When CuFrCl₃ (C2/c) is calculated with r²SCAN+rVV10, the avg. Bader charge (Fr) is 0.89 e, the avg. Bader charge (Cu) is 1.01 e and the avg. Bader charge (Cl) is -0.63 e.
We ran r²SCAN on RuCrV₄ (Cmmm) and found that its avg. Bader charge (V) is 0.48 e, its avg. Bader charge (Cr) is -0.23 e and its avg. Bader charge (Ru) is -1.69 e.
We ran r²SCAN on Mo₅V₅Si₆ (Amm2) and found that its avg. Bader charge (V) is 0.87 e, its avg. Bader charge (Mo) is 0.29 e and its avg. Bader charge (Si) is -0.97 e.
When Zr₃CNS (P-3m1) is calculated with r²SCAN, the avg. Bader charge (Zr) is 1.85 e, the avg. Bader charge (C) is -2.12 e, the avg. Bader charge (N) is -1.99 e and the avg. Bader charge (S) is -1.44 e.
We ran r²SCAN+rVV10 on ordered Rb₁.₅Li₁.₅As (R-3m) and found that its avg. Bader charge (Rb) is 0.72 e, its avg. Bader charge (Li) is 0.84 e and its avg. Bader charge (As) is -2.34 e.
When TcLu₂Ba₃O₉ (P-3m1) is calculated with r²SCAN, the avg. Bader charge (Ba) is 1.59 e, the avg. Bader charge (Lu) is 2.15 e, the avg. Bader charge (Tc) is 2.54 e and the avg. Bader charge (O) is -1.29 e.
We ran r²SCAN+rVV10 on Sn₃Te₂Se (P-3m1) and found that its avg. Bader charge (Sn) is 0.76 e, its avg. Bader charge (Te) is -0.69 e and its avg. Bader charge (Se) is -0.89 e.
When Ca3Hf2ZrP6 (C2/m) is calculated with r²SCAN, the avg. Bader charge (Ca) is 1.42 e, the avg. Bader charge (Hf) is 1.98 e, the avg. Bader charge (Zr) is 1.93 e and the avg. Bader charge (P) is -1.69 e.
When IrTh₂Br₂ (R-3m) is calculated with r²SCAN+rVV10, the avg. Bader charge (Th) is 1.88 e, the avg. Bader charge (Ir) is -2.33 e and the avg. Bader charge (Br) is -0.72 e.
We ran r²SCAN on TiIrP (P21/m) and found that its avg. Bader charge (Ti) is 1.51 e, its avg. Bader charge (Ir) is -0.81 e and its avg. Bader charge (P) is -0.70 e.
When YFeNiP2 (I-4m2) is calculated with r²SCAN, the avg. Bader charge (Y) is 1.72 e, the avg. Bader charge (Fe) is 0.19 e, the avg. Bader charge (Ni) is -0.08 e and the avg. Bader charge (P) is -0.91 e.
When GeF3 (P42/mcm) is calculated with r²SCAN, the avg. Bader charge (Ge) is 2.24 e and the avg. Bader charge (F) is -0.75 e.
When ScHfNiSi2 (C2/m) is calculated with r²SCAN, the avg. Bader charge (Sc) is 1.55 e, the avg. Bader charge (Hf) is 1.37 e, the avg. Bader charge (Ni) is -0.89 e and the avg. Bader charge (Si) is -1.01 e.
We ran r²SCAN on Mg2GaCrN4 (Pmn21) and found that its avg. Bader charge (Mg) is 1.70 e, its avg. Bader charge (Ga) is 1.62 e, its avg. Bader charge (Cr) is 1.81 e and its avg. Bader charge (N) is -1.71 e.
We ran r²SCAN+rVV10 on USc₂Tl₂S₆ (C2/m) and found that its avg. Bader charge (Tl) is 0.65 e, its avg. Bader charge (Sc) is 1.87 e, its avg. Bader charge (U) is 2.11 e and its avg. Bader charge (S) is -1.19 e.
We ran r²SCAN on Bi₄AgPd₁₅ (P4/mmm) and found that its avg. Bader charge (Pd) is -0.19 e, its avg. Bader charge (Ag) is 0.11 e and its avg. Bader charge (Bi) is 0.69 e.
We ran r²SCAN+rVV10 on GaLiNaI₃ (P2₁/m) and found that its avg. Bader charge (Na) is 0.88 e, its avg. Bader charge (Li) is 0.89 e, its avg. Bader charge (Ga) is 0.56 e and its avg. Bader charge (I) is -0.77 e.
When AlScSr₂Te₅ (Cmc2₁) is calculated with r²SCAN+rVV10, the avg. Bader charge (Sr) is 1.50 e, the avg. Bader charge (Sc) is 1.71 e, the avg. Bader charge (Al) is 1.99 e and the avg. Bader charge (Te) is -1.34 e.
We ran r²SCAN on Fe6BP (C2) and found that its avg. Bader charge (Fe) is 0.30 e, its avg. Bader charge (B) is -0.81 e and its avg. Bader charge (P) is -1.01 e.
When C8H16CuF6N4O4V (P2/c) is calculated with r²SCAN+rVV10, the avg. Bader charge (N) is -1.31 e, the avg. Bader charge (H) is 0.39 e, the avg. Bader charge (Cu) is 1.19 e, the avg. Bader charge (V) is 2.42 e, the avg. Bader charge (C) is 0.57 e and the avg. Bader charge (O) is -1.24 e.
When C18H15N5O (P-1) is calculated with r²SCAN+rVV10, the avg. Bader charge (C) is 0.28 e, the avg. Bader charge (H) is 0.18 e, the avg. Bader charge (O) is -1.29 e and the avg. Bader charge (N) is -1.30 e.
When CaGe₃Se₄ (Pm) is calculated with r²SCAN, the avg. Bader charge (Ca) is 1.49 e, the avg. Bader charge (Ge) is 0.70 e and the avg. Bader charge (Se) is -0.90 e.
When C₇H₁₀S₂ (Fdd2) is calculated with r²SCAN+rVV10, the avg. Bader charge (C) is -0.06 e, the avg. Bader charge (H) is 0.05 e and the avg. Bader charge (S) is -0.06 e.
We ran r²SCAN+rVV10 on TmSb (Pm-3m) and found that its avg. Bader charge (Tm) is 1.52 e and its avg. Bader charge (Sb) is -1.52 e.
When Ta₁₂O₃₃As (C2) is calculated with r²SCAN, the avg. Bader charge (Ta) is 3.07 e, the avg. Bader charge (As) is 2.92 e and the avg. Bader charge (O) is -1.20 e.
When ordered CuGa₀.₅Al₀.₅SeS (C2) is calculated with r²SCAN, the avg. Bader charge (Cu) is 0.48 e, the avg. Bader charge (Ga) is 1.18 e, the avg. Bader charge (Al) is 2.27 e, the avg. Bader charge (Se) is -1.03 e and the avg. Bader charge (S) is -1.17 e.
We ran r²SCAN on UPd₂K₂S₄ (C2/m) and found that its avg. Bader charge (K) is 0.81 e, its avg. Bader charge (Pd) is 0.08 e, its avg. Bader charge (U) is 2.08 e and its avg. Bader charge (S) is -0.97 e.
We ran r²SCAN+U on Mn₂GeO₄ (Imma) and found that its avg. Bader charge (Mn) is 1.54 e, its avg. Bader charge (Ge) is 2.43 e and its avg. Bader charge (O) is -1.38 e.
When Y2Ni4AuAs3 (P-4m2) is calculated with r²SCAN, the avg. Bader charge (Y) is 1.78 e, the avg. Bader charge (Ni) is -0.19 e, the avg. Bader charge (Au) is -0.75 e and the avg. Bader charge (As) is -0.69 e.
When AcTlK₂O₄ (P2/m) is calculated with r²SCAN, the avg. Bader charge (K) is 0.82 e, the avg. Bader charge (Tl) is 1.41 e, the avg. Bader charge (Ac) is 2.19 e and the avg. Bader charge (O) is -1.31 e.
When Ga₄Au₃PtCa₂ (P-4m2) is calculated with r²SCAN, the avg. Bader charge (Ca) is 1.47 e, the avg. Bader charge (Pt) is -1.02 e, the avg. Bader charge (Au) is -1.16 e and the avg. Bader charge (Ga) is 0.39 e.
We ran r²SCAN on Au2SnP2 (Cmcm) and found that its avg. Bader charge (Au) is -0.31 e, its avg. Bader charge (Sn) is 0.49 e and its avg. Bader charge (P) is 0.07 e.